Compound	Space group	Method	Crystallographic density Dx [g cm⁻³]	Average nearest-neighbor distance ⟨dNN⟩ [Å]	Unit cell dimension a [Å]	Length of lattice vector c [Å]	Average distance from the Cl site to the atoms in its nearest-neighbour shell [Å]
rhombohedral TlAgMnSnCl₆	R3	r²SCAN	4.340	2.626	7.206	17.83	2.794